DFT results

compound	theory	remark	E_diss at 0 K [eV]
dissociation of rearranged NbCl₅(C₂H₄)⁺ into NbCl₄(C₂H₄) and Cl⁺ in the gas phase	ωB97M-V//ωB97X-D3(BJ)	not checked against measurements	6.42
the gas-phase dissociation WCl5(NMe3)⁺ → WCl5⁺ + NMe3	ωB97M-V//ωB97X-D3(BJ)	not checked against measurements; far from the other functionals	1.73